r2SCAN+U gives Cs2CrTiCl6 (space group C2/m) (remark: the magnetic order is undecided) a net magnetic moment of 0.00 μB per atom. r²SCAN gives β-Zn2V2O7 a net magnetic moment of 0.00 μB per atom.